Compound  Space group  System  Theory  Result
CuAu-ordered GaAlAs2  P-4m2  -  DFT (PBEsol)  atomic volume 23 Å³/atom
SrCaSi  Pnma  -  DFT-LDA  calculated bandgap 0.3 eV
SiGe  No. 51  neutral missing silicon atom, 32 atoms/cell  DFT (PBEsol)  average outward displacement of the defect's nearest neighbors -0.254 Å; displacement d_max of the most displaced host atom 0.351 Å
Ta2NbGe6  C222  (001) surface, 6.8 Å film  DFT (PBE)  ⟨dNN⟩ 2.658 Å; separation of the film's two opposite outermost atomic planes 4.898 Å; minimum distance between any two atoms 2.588 Å